Computed values

A Cl atom (bonded to Ta; Cl-Ta 2.25 Å) of intact adsorbed TaCl5 on α-cristobalite SiO2(101) with 4.9 single silanols per nm² (coverage 0.61 per nm²) was studied in PBEsol ΔSCF on r²SCAN+rVV10 geometries (remark: not checked against measurements), where its Cl 2p3/2 BE relative to that of Cl bound to Ta in TaCl₅ vapor (2.27 Å from the adjacent heavy atom) equals -0.96 eV.
Within PBEsol ΔSCF on r²SCAN+rVV10 geometries, a Cl atom (in Cl2Ge; bonded to Ge) of reacted GeCl4 (split into Cl2Ge (on O and Ru) and 2 × Cl (on Ru)) on Ru(0001)-(2×2) with 0.25 ML of O in hcp sites (adsorbed at a surface density of 0.99 × 10¹⁴ per cm²) (remark: not checked against measurements; other products may be lower) is found to have a Cl 2p3/2 binding energy plus the adsorbate-free surface's work function minus the 2p3/2 binding energy of Cl bonded to Ge in gaseous GeCl₄ of -2.70 eV.
Within r²SCAN ΔSCF on r²SCAN+rVV10 geometries, a Cl atom (bonded to Nb; one of 5 alike) of intact adsorbed NbCl5 on amorphous Al₂O₃ bearing 7.2 OH groups per square nanometer (adsorbed at a surface density of 0.90 × 10¹⁴ per cm²) (remark: not checked against measurements; one small patch, and a learned potential made the glass; the surface is metastable, as it has a lower form) is found to have a Cl 2p3/2 BE relative to that of Cl bound to Nb in NbCl₅ vapor (2.32 Å from the adjacent heavy atom) of -1.38 eV, an initial-state part of the Cl 2p3/2 shift (relative to Cl bonded to Nb in gaseous NbCl5, 2.32 Å from its heavy neighbour) of -0.64 eV and a final-state (screening) part of the Cl 2p3/2 shift (relative to Cl bonded to Nb in gaseous NbCl5, 2.32 Å from its heavy neighbour) of -0.74 eV.
Within PBEsol ΔSCF on r²SCAN+rVV10 geometries, a Cl atom (in Cl3Si; bonded to Si, and to Hf of the surface; one of 2 alike) of reacted SiCl4 (split into Cl3Si (on Hf and O) and Cl (on Hf)) on hydroxylated m-HfO₂(1̄11) with terminal and bridging OH coverages of 2.3 and 2.3 nm⁻² (adsorbed at a surface density of 0.76 × 10¹⁴ per cm²) (remark: not checked against measurements; other products may be lower) is found to have a Cl 2p3/2 binding energy shift relative to Cl bonded to Si in gas-phase SiCl₄ of -1.97 eV.